DFT results

1. the gas-phase dissociative ionization e⁻ + Nb(OEt)2 → Nb(OEt) + OEt⁺ (rearranged) + 2 e⁻: PBE0-D3(BJ)//ωB97X-D3(BJ) (remark: not checked against measurements) thermochemical threshold at 0 K 11.36 eV
2. the reaction Hf(N(CH3)2)(NH)* + H* → Hf(NH)* + HN(CH3)2* on Hf/N-terminated HfN(100): r2SCAN+rVV10//rev-vdW-DF2 (remark: this method puts whole depositions too far uphill; the program warned about an electronic state) reaction energy at infinite separation of the adsorbed species 1.89 eV
3. gas-phase dissociative electron attachment e⁻ + SiH3(OtBu) → SiH3⁻ + OtBu: B2GP-PLYP-D3(BJ)//ωB97X-D3(BJ) (remark: not checked against measurements) thermochemical threshold at 0 K 3.52 eV
4. gaseous TiCpMe2⁺, cation of: (cyclopentadienyl)dimethyltitanium: ωB97M-V//ωB97X-D3(BJ) spin multiplicity of the ground state 1
5. amorphous Ga2O3 (a-Ga2O3), Ga atom (bonded to 5 O; 2.52 Å from the defect) at an O vacancy holding two H (charge +2; as one H on metal and a hydroxyl; the missing O was bonded to 3 Ga; nearest metals Ga at 1.8 Å, Ga at 1.9 Å, Ga at 2.2 Å, Ga at 2.8 Å and Ga at 2.9 Å): r²SCAN (remark: such values missed their lab check; a learned potential made the glass) ⁷¹Ga C_Q 10.5 MHz, EFG asymmetry parameter η 0.61
6. zinc selenide, Ge atom occupying a Se lattice site: r²SCAN (remark: the spin is unsure) number of unpaired electrons per defect of charge +2 0.0, number of unpaired electrons per defect of charge -1 1, number of unpaired electrons per defect of charge -2 0.0
7. a-In-Zn-O (cation ratio In:Zn = 5:1), In atom (bonded to 6 O; to 5 O without the defect; 2.65 Å from the defect) at interstitial H (charge +1; as a hydroxyl; nearest metals In at 2.5 Å, In at 2.7 Å, In at 2.8 Å, In at 2.8 Å and In at 2.9 Å): r²SCAN (remark: such values missed their lab check, which had only other elements; a learned potential made the glass) ¹¹⁵In quadrupole coupling C_Q (eQV_zz/h) -294 MHz, EFG asymmetry parameter η 0.44
8. interstitial H in a stack of amorphous HfO2 between Ru(0001) electrodes, 3.2 Å inside the electrode from interface 1, 10.5×10¹³ per cm²: PBEsol (remark: one site in one model; not checked against measurements) formation energy at the Fermi energy of the electrode, using the H2 molecule as the chemical potential reference 0.01 eV
9. gas-phase protolysis Mo(CH2CHCH2)Cp(CO)2 + HCl → Mo(CH2CHCH2)Cl(CO)2 + CpH: ωB97X-D3(BJ) reacting Mo-C bond length in reactant 1 2.29 angstrom, Mayer's bond order for the reacting molybdenum-carbon bond in the first-listed reactant 1.94, Hirshfeld atomic charge on molybdenum in reactant 1 0.38 e, length of the hydrogen–chlorine bond that reacts in the second reactant 1.28 angstrom, H–Cl Mayer bond order in the second reactant (reacting bond) 0.99
10. gas-phase dissociative ionization e⁻ + SnCl2(OMe) → SnCl2 + OCH3⁺ (rearranged) + 2 e⁻: r2SCAN-D4//ωB97X-D3(BJ) (remark: not checked against measurements) thermochemical threshold at 0 K 8.76 eV
11. aqueous cleavage of the Si-As bond of Si(OH)3-AsH2 (a cluster model of arsenic-doped silicon) by HF2⁻, 3 additional explicit water molecules, 1 M etchant, associative mechanism: ωB97M-V/SMD//B3LYP-D4 (remark: this method missed its lab check) relative electronic energy of the pre-reactive complex (separated reactants set to zero) -62.3 kJ mol⁻¹, electronic energy of the Si–F bond-forming first transition state with respect to the separated reactants 1.7 kJ mol⁻¹, ΔEel (separated reactants → INT1 adduct) -39.5 kJ mol⁻¹, second-step (Si–As bond scission) transition-state electronic energy relative to the reactants at infinite separation -36.5 kJ mol⁻¹, relative electronic energy of the second intermediate (bond cleaved, new group at the center, separated reactants set to zero) -53.0 kJ mol⁻¹, electronic energy of the third saddle point (H transfer) relative to the separated-reactant limit -47.4 kJ mol⁻¹
12. O2 on a tetragonal MoSi2(110) surface terminated by both Mo and Si atoms: detailed balance with unit sticking on optB88-vdW//rev-vdW-DF2 (remark: the same calculation in rev-vdW-DF2 missed its lab check on binding energies; some starts fell apart, so it may be short-lived) log10 of the rate constant for desorption in s⁻¹ at 200 °C -13.4, log10 of the rate constant for desorption in s⁻¹ at 300 °C -8.2, log10 of the rate constant for desorption in s⁻¹ at 400 °C -4.5
13. amorphous InGaZnO4 (a-InGaZnO4), O atom (neighbours Ga at 1.83 Å (which has 4 O), Zn at 1.97 Å (5 O), Ga at 2.00 Å (4 O); 2.43 Å from the defect) at interstitial H (charge -1; as H on metal; nearest metals Ga at 1.6 Å, Ga at 2.6 Å, In at 2.7 Å, Zn at 2.9 Å and Ga at 3.0 Å): LAK ΔSCF on r2SCAN geometries (remark: not checked against measurements; a learned potential made the glass; usually not the lowest form at this charge; without the cell's charged background, about 0.2 eV higher per unit of positive charge) O 1s core-level binding energy shift relative to the O average in the defect-free film -0.61 eV
14. the gas-phase dissociation Mo(CO)3(PF3)⁺ → Mo(CO)3⁺ + PF3: ωB97M-V//ωB97X-D3(BJ) (remark: not checked against measurements; far from the other functionals) reaction energy for dissociation at 0 K 1.30 eV
15. one Sr atom on free-standing pristine monolayer 1T-HfSe2: rev-vdW-DF2 on r2SCAN+rVV10 geometries (remark: the same calculation in r2SCAN+rVV10 missed its lab check; may not be converged) E_ads at the most favorable site, referenced to the isolated atom, positive for binding 3.15 eV, saddle-point energy for permeation relative to the free atom 1.57 eV
16. Ruddlesden-Popper-type Sr2TiO4 with 2 K and 2 Ta substituting for Sr and Ti, respectively, per 4 formula units, most stable of the configurations tested, unstressed P4mm structure: r2SCAN+rVV10 (remark: not checked against measurements) mean distance between tantalum and its coordinating neighbours 1.967 angstrom, minimum first-shell bond length R_min of Ta 1.894 angstrom, effective number of nearest neighbors around Ta 5.8, maximum displacement d_max of Ta from its ideal site 0.06 angstrom, maximum displacement d_max of O from its ideal site 0.10 angstrom
17. CH2N(CH2)CHC(CH2)O adsorbed on the Cu(111) surface: rev-vdW-DF2 q_Bader(ads) -0.74 e, Δφ on adsorption at 0.9 nm² per adsorbate -0.69 eV, highest unscaled harmonic adsorbate frequency ω_max 3131 cm⁻¹
18. α-quartz SiO2 in P3221, Ag on Si's site, charge -2, spin 1/2, about C2 symmetry, nucleus: Si with 4 O at 1.56 to 1.65 Å, 3.16 Å from the atom with the most spin, mean of 2 alike: HSE06 (remark: the isotropic part lacks core polarization) ²⁹Si HFC Axx (principal value of smallest magnitude) 0.98 MHz, ²⁹Si A-tensor principal component of second-largest magnitude 3.68 MHz, largest-magnitude principal component of A(²⁹Si) 4.52 MHz
19. Sc(acac)3 adsorbed on Sc/Si-terminated ScSi(010) (axes c < a < b), acac: acetylacetonate: r2SCAN+rVV10//rev-vdW-DF2 (remark: the same calculation in rev-vdW-DF2 missed its lab check on binding energies; the program warned about an electronic state) ΔG of adsorption at 200 °C and a pressure of 10 Pa, harmonic adsorbate model -3.91 eV, ΔG of adsorption at 300 °C and a pressure of 10 Pa, harmonic adsorbate model -3.53 eV, ΔG of adsorption at 400 °C and a pressure of 10 Pa, harmonic adsorbate model -3.16 eV
20. perovskite modification of BaSnO3, (001)-oriented film under -1% biaxial strain, space group I4/mcm, pseudocubic setting with a ≤ b: LDA (remark: the same calculation in PBEsol on the r2SCAN+rVV10 structure missed its lab check; functionals give different space groups) a-axis high-frequency permittivity ε∞ 4.73, bb component of the electronic dielectric tensor 4.73, high-frequency relative permittivity parallel to the c axis 4.77
21. the reaction CH3N(C)CH2CNCH3* → CH3N(C)CH2CNCH2* + H* on Ni(111): optB88-vdW//rev-vdW-DF2 (remark: the same calculation in rev-vdW-DF2 missed its lab check) forward barrier Ea,fwd, referenced to the adsorbed reactant 1.25 eV
22. monoclinic hafnium oxide, Ru atom occupying a Hf lattice site, charge +2, spin 1, about C1 symmetry, nucleus: O with 1 Ru at 2.02 Å and 3 Hf at 2.19 to 2.31 Å, 2.02 Å from the atom with the most spin: DD-PBE0 on HSE06 geometries ¹⁷O isotropic hyperfine coupling constant -2.79 MHz, ¹⁷O axial hyperfine parameter b with A∥ = a + 2b 4.37 MHz, ¹⁷O quadrupole coupling constant -6.77 MHz, local spin population from Voronoi analysis 0.048 electrons
23. W2CoB2 in Immm, orthorhombic: r2SCAN + SOC + Boltzmann transport (remark: the same calculation in r2SCAN missed its lab check) phonon-limited electrical resistivity along a at 295 K 20.5 micro-ohm cm, phonon-limited electrical resistivity along b at 295 K 15.7 micro-ohm cm, c-axis phonon-limited resistivity at 295 K 27.7 micro-ohm cm, ρph,avg at 295 K (average over directions) 20.2 micro-ohm cm
24. EI fragmentation SiF(OH) + e⁻ → [OH]⁺ + SiF + 2e⁻ (gas phase): B2GP-PLYP-D3(BJ)//ωB97X-D3(BJ) (remark: not checked against measurements) thermochemical threshold at 0 K 18.38 eV
25. aqueous oxidation of the Si-H bond of Si(SiH3)3-H (a cluster model of silicon) by H2O2 with F⁻, 3 further explicit waters, etchant at 1 mol/L, its parts already together, an alternative to the lowest path found, multistep oxidation: ωB97M-V/SMD//B3LYP-D4 (remark: this method missed its lab check) free energy of activation ΔG_act (25 °C, max. rise from reactants or any prior minimum) 135.2 kJ mol⁻¹
26. N vacancy with added O near the interface of SiO2 on Si3N4, 1.1 Å from interface 1 on the amorphous SiO2 side: HSE06 (remark: one site in one model) total spin magnetisation in charge state -1 0.00 μ_B, d(O–Si), shortest bond of the O atom, q = -1 1.611 angstrom, partial charge of the oxygen atom from intrinsic atomic orbitals, charge state -1 -0.92 e
27. Cr at the coincidence interface of Cu(111) with O-terminated α-Al2O3(0001), most stable site, one solute atom per 0.72 nm², matched at 13:4 surface cells, rotated by 13.9°, Al2O3 strained by -4.2% and -4.2%: r²SCAN (remark: an idealized interface, with no sites tried inside the Al2O3; a lower, rearranged form isn't counted; the host has moments that may be an artifact) r_min(Cr–O) measured from the solute 1.80 angstrom, QTAIM charge of the Cr solute 1.49 e, Hirshfeld magnetic moment of the Cr solute 2.42 μ_B, Voronoi volume of the Cr solute 10.3 Å^3
28. organosilicate glass (SiCOH) with CH3/Si = 2/3 (Si27C18O45H54 model), reaction Si-O + H2 → Si-H + H-O of one molecule with one Si-O bond, one site picked for a low-lying TS, d(Si–O) = 1.63 Å, ∠Si–O–Si = 134°, attacked Si bound to 3 O + 1 C, leaving O to 2 Si: PBE0-D3(BJ) on r2SCAN+rVV10 geometries (remark: the same calculation in r2SCAN+rVV10 missed its lab check on reaction energies; the glass is a bond-switching model) reaction energy ΔE referenced to the isolated molecule and the bare glass, negative if favorable 1.10 eV
29. amorphous In-Ga-Zn oxide (In:Ga:Zn = 10:1:1), O atom (bonded to 3 In; to 4 In without the defect; 2.19 Å from the defect) at an O vacancy (charge 0; the missing O was bonded to 3 In; nearest metals In at 1.3 Å, In at 1.9 Å, In at 2.5 Å, In at 3.6 Å and In at 3.6 Å): LAK on r2SCAN geometries (remark: such values missed their lab check; a learned potential made the glass; includes a lasting rearrangement of the glass) ¹⁷O C_Q 5.11 MHz
30. clean (100) surface of TiN, reaction MoCl5 → MoCl5* (between the inhibitors) at a full inhibitor layer of methanethiol (bound by MeSH → CH3S* + ½ H2; 6.2 per nm²), less one molecule per cell,, 1.78 nm² surface unit cell: rev-vdW-DF2//r2SCAN+rVV10 (remark: not checked against measurements; the top may be a constrained point on the way into the layer) apparent activation energy relative to the separated reactants -0.98 eV
31. hafnium monosilicide in Pnma, orthorhombic, 0.2 atomic percent excess silicon: r2SCAN + transition-state theory with r2SCAN vibrations (remark: this method missed its lab check on diffusion in compounds; a lower path may exist) activation energy for net-transport (non-tracer) diffusion of Hf along the c axis at 300 °C 3.34 eV, log10 D_Hf (cm²/s) at 100 °C, ∥ c, net transport, not tracer -50.1, log10 D_Hf (cm²/s) at 300 °C, ∥ c, net transport, not tracer -34.4, log10 D_Hf (cm²/s) at 400 °C, ∥ c, net transport, not tracer -30.1, c-axis diffusion prefactor D0 for net mass transport of Hf (non-tracer) 9e-06 cm²/s, activation volume for net-transport (non-tracer) diffusion of Hf along the c axis 1.42 atomic volumes
32. gaseous RhHF2⁺, quartet, cation of: difluorohydridorhodium: ωB97X-D3(BJ) Rh–H separation 1.528 angstrom, center–ligand internuclear distance R(Rh–F) 1.781 angstrom, θ_F-Rh-F 175 °, F-Rh-H bond angle (min.) 92 °, largest F–Rh–H bond angle 93 °